the Ti2Au(001) surface (I4/mmm) (5.6 Å film) was studied in GGA-PBEsol, where its density of states within about 0.2 eV of the Fermi level equals 2.442 states/eV per atom. A neutral interstitial N atom in La3PSe2 (P-3m1) (24-atom cell) was studied in revTPSS, where its density of states within about 0.4 eV of the Fermi level equals 0.326 states/eV per atom. Mg2Zn4SeS4Te (Cm) was studied in HSE (remark: doubtful: it includes the strain energy of another functional's geometry), where its energy of mixing from Mg2Zn4Se5Te and Mg2Zn4S5Te in the Cm structure equals -7.593 meV/atom. NaMnCl3 (R-3) was studied in r2SCANh, where its magnetic moment equals 1.0 μB/atom.